Calculated properties

r2SCAN meta-GGA gives CuRhTeSe$_3$ (No. 4) a density of 7.32 g/cm³, an energy above competing phases of 14 meV/atom, a cohesive energy of 3.52 eV/atom and a states at Fermi level of 0.26 per eV per atom.

r2SCAN meta-GGA predicts that Mn$_2$VO$_4$ (No. 74) has a density of 4.85 g/cm³, an energy above competing phases of 6 meV/atom and a cohesive energy of 5.48 eV/atom.

HSE06 hybrid DFT gives K$_3$Pd$_4$F$_{12}$ (No. 123) a theoretical least direct gap of 1.52 eV.

r2SCAN meta-GGA predicts that La2Ni14Si3 (R-3m) has a net moment of 0.0 μB/atom.

r2SCAN meta-GGA gives MoN (molybdenum mononitride) (No. 194) an energy of formation of -0.5 eV/atom. When MoN (phase not stated) is measured, the formation enthalpy is -70 kJ/mol.

DFT (PBE) gives Ta$_3$Ir$_5$ (No. 65) a density of 19.88 g/cm³, an energy above competing phases of 41 meV/atom, a cohesive energy of 8.23 eV/atom and a states at Fermi level of 0.85 per eV per atom.

HSEsol gives Sr$_2$Br$_3$ (No. 186) a volume of 32 Å³/atom.

r2SCAN meta-GGA gives hexagonal CeCo3B2 (P6/mmm) a shear modulus of 125 GPa and a Young's modulus of 311 GPa.

DFT (PBE) predicts that Na4LiF5 (R-3m) has a net moment of 0.0 μB/atom.

r2SCAN meta-GGA gives PtSnF$_8$ (No. 15) a volume of 13 Å³/atom.

r2SCAN+rVV10 predicts that HfTiN2Cl2 (P21/m) has a volume of 18 Å³/atom.

r2SCAN meta-GGA gives Ag3Ca2F13 (P-1) (no spin) a volume of 15 Å³/atom.

r2SCAN meta-GGA predicts that Ag$_2$GaBS$_4$ (No. 82) has an energy of formation of -0.5 eV/atom.

r2SCAN meta-GGA predicts that EuIr$_2$Ga$_2$ (No. 139) has an energy of formation of -0.7 eV/atom.

DFT (PBE) predicts that Na7Au (Fm-3m) has a volume of 30 Å³/atom.

DFT (PBE) predicts that TbNiPtGe (P21/c) (no spin) has a density of 11.55 g/cm³ and a states at Fermi level of 0.37 per eV per atom.

r2SCAN+U predicts that Ni5O4(AsO4)2 (C2) has an energy of formation of -1.1 eV/atom.

HSEsol predicts that BiMg$_2$O$_2$(PO$_4$) (No. 63) has an energy of formation of -2.4 eV/atom.

r2SCAN meta-GGA gives CeZr$_2$GeO$_8$ (No. 121) a net moment of 0.0 μB/atom.

HSE06 hybrid DFT gives Lu$_2$SnS$_4$ (No. 227) a theoretical band gap of 2.1 eV.

r2SCAN meta-GGA gives LiB$_4$CN$_3$ (No. 63) a bulk modulus of 117 GPa.

r2SCAN+rVV10 gives K2YScSe4 (R-3m) a volume of 27 Å³/atom.

DFT (PBEsol) gives M-type LuTaO4 (C2/c) an energy of formation of -3.3 eV/atom.

r2SCAN+U gives CsLi$_2$FeF$_6$ (No. 166) a density of 3.65 g/cm³ and an energy above competing phases of 55 meV/atom.